First-principles data

* K2PdC2 (space group P-3m1), start: HSE06: G₀W₀@HSE06 Eg^dir − Eg (HSE06+G0W0) 0.03 eV